crystal	symmetry	system	functional	remark	principal ²⁷Al hyperfine value (smallest in size) [MHz]	principal ²⁷Al hyperfine value (middle in size) [MHz]	principal ²⁷Al hyperfine value (largest in size) [MHz]
wurtzite AlN	P6_3mc, #186	silicon-for-nitrogen substitution, charge +1, spin 1, about Cs symmetry, nucleus: Al with 4 N at 1.86 to 2.27 Å and 1 Si at 2.41 Å, 2.41 Å from the atom with the most spin	HSE06	the isotropic part lacks core polarization	6.89	-14.3	-14.5
α-Al2O3	R-3c, #167	aluminum vacancy, charge +1, spin 1, about C1 symmetry, nucleus: Al with 6 O at 1.82 to 1.98 Å, 1.93 Å from the atom with the most spin	HSE06	the state is in doubt; the isotropic part lacks core polarization	-11.2	-13.0	-13.3